{"compound": "trimolybdenum silicide", "space_group": "Pm3̄n", "system": "Ag interstitial", "method": "PBEsol on r2SCAN geometries", "remark": "not checked against measurements; it pushes an atom of Si off its site", "solution energy of Ag relative to bulk Ag [eV]": 7.94}
{"compound": "amorphous SiO₂ (low density)", "system": "one NO molecule, lowest-energy site in one cell, centered 3.27 Å from the nearest atom of the pristine glass, shortest contact N–O 3.06 Å", "method": "r2SCAN+rVV10", "remark": "not checked against measurements; the glass is a bond-switching model; the search can miss sites where the gas takes an electron or reacts", "gas insertion energy E_ins (w.r.t. the free gas, negative for binding) [eV]": -0.34, "zero-point correction to the dissolution energy [eV]": 0.02}
{"compound": "single interstitial Ir atom in a-WO₃", "system": "total charge +3, EF halfway between the band edges, sample mean over cells with the metal at each cell's lowest-energy site", "method": "HSE06 on r2SCAN geometries", "remark": "not checked against measurements; a learned potential made the glass; the glass settled further in some cells", "solution energy (atomic Ir reference) [eV]": -8.38}
{"compound": "N₆Ta₅", "space_group": "P6₃/mcm", "system": "bound O–vacancy pair, with the vacancy on the Ta site,, most stable of the nonequivalent Ta vacancy sites, O with 2 Ta and 4 N neighbors, including vacancy formation, O and Ta chemical potentials set by O₂ gas and pure Ta", "method": "r2SCAN meta-GGA", "remark": "not checked against measurements; the real crystal is probably full of vacancies, unlike this ideal one; a site further from the vacancy may bind it more", "solution energy without ZPE correction [eV]": 0.64, "zero-point-corrected energy of solution ΔE_sol [eV]": 0.69}
{"compound": "rhenium", "space_group": "P6₃/mmc", "system": "substitutional Mg impurity", "method": "r2SCAN meta-GGA", "remark": "not checked against measurements", "solution energy of Mg relative to bulk Mg [eV]": 1.48}
{"compound": "MoN", "space_group": "Pnma", "system": "Br trapped at a vacancy of N, Br next to 6 Mo and 8 N, including the vacancy's formation, Br taken from Br2 gas, removed N referred to the pure element", "method": "r2SCAN+rVV10 on rescaled r2SCAN geometries", "remark": "not checked against measurements; the defect's cell may have distorted, which slightly raises its energy", "solution energy without ZPE correction [eV]": 6.02, "dissolution energy with r2SCAN zero-point correction [eV]": 6.06}
{"compound": "ZrC", "space_group": "Fm-3m", "system": "Ni on C's site", "method": "r2SCAN meta-GGA", "remark": "not checked against measurements", "solution energy of Ni relative to bulk Ni and diamond [eV]": 3.22}
{"compound": "ruthenium monosilicide", "space_group": "Pm3̄m", "system": "Mo-on-Si substitution", "method": "RPBE on r2SCAN geometries", "remark": "not checked against measurements", "defect formation energy of dissolved Mo, chemical potentials fixed by bulk Mo and bulk Si [eV]": 2.51}
{"compound": "AlMo₃", "space_group": "Pm3̄n", "system": "Si-on-Mo substitution, chemical potentials bounded by the elemental phases or spontaneous vacancy formation, competing compounds not considered", "method": "optB86b-vdW on r2SCAN geometries", "remark": "not checked against measurements", "heat of solution of bulk silicon at the Mo-rich limit [eV]": 1.05, "heat of solution of bulk silicon at the Al-rich limit [eV]": 0.74}
{"compound": "extra Bi atom in porous organosilicate dielectric (SiCOH) with 2 CH3 : 3 Si", "system": "total charge +2, EF halfway between the band edges, sample mean over cells with the metal at each cell's lowest-energy site", "method": "PBEsol on r2SCAN geometries", "remark": "not checked against measurements; the glass is a bond-switching model", "solution energy referenced to bulk Bi [eV]": 5.18, "solution energy (atomic Bi reference) [eV]": 2.28}
{"compound": "amorphous phase of SnO₂", "system": "one triplet O2 molecule, lowest-energy site in one cell, centered 1.28 Å from the nearest atom of the pristine glass, shortest O–O contact 2.34 Å", "method": "r2SCAN on r2SCAN+rVV10 geometries", "remark": "not checked against measurements; a learned potential made the glass; bonds of the glass change; the search can miss sites where the gas takes an electron or reacts", "gas insertion energy E_ins (w.r.t. the free gas, negative for binding) [eV]": 1.34}
{"compound": "ditantalum nitride", "space_group": "P3̄1m", "system": "K-on-Ta substitution, chemical potentials bounded by the elemental phases or spontaneous vacancy formation, competing compounds not considered", "method": "PBEsol on r2SCAN geometries", "remark": "not checked against measurements", "heat of solution of bulk potassium at the Ta-rich limit [eV]": 5.32, "heat of solution of bulk potassium at the N-rich limit [eV]": 3.74}
{"compound": "ScAl", "space_group": "Pm-3m", "system": "In on Sc's site, rich limits set by the pure elements or spontaneous vacancies, ignoring other compounds", "method": "RPBE on r2SCAN geometries", "remark": "not checked against measurements", "heat of solution of bulk indium at the Sc-rich limit [eV]": 1.30, "heat of solution of bulk indium at the Al-rich limit [eV]": 0.44}
{"compound": "VN", "space_group": "P-6m2", "system": "Bi on N's site, rich limits set by the pure elements or spontaneous vacancies, ignoring other compounds", "method": "optB86b-vdW on r2SCAN geometries", "remark": "not checked against measurements", "heat of solution of bulk bismuth at the V-rich limit [eV]": 11.23, "heat of solution of bulk bismuth at the N-rich limit [eV]": 13.96}
{"compound": "tungsten", "space_group": "Pm3̄n", "system": "substitutional Re impurity, most stable of the symmetry-inequivalent sites", "method": "RPBE on r2SCAN geometries", "remark": "not checked against measurements", "solution energy of Re relative to bulk Re [eV]": -0.24}
{"compound": "extra Sb atom in OSG (SiCOH) with a CH3:Si ratio of 1:3", "system": "total charge -1, EF halfway between the band edges, sample mean over cells with the metal at each cell's lowest-energy site", "method": "r2SCAN+rVV10 on r2SCAN geometries", "remark": "not checked against measurements; the glass is a bond-switching model", "solution energy referenced to bulk Sb [eV]": 3.72, "solution energy (atomic Sb reference) [eV]": 0.93}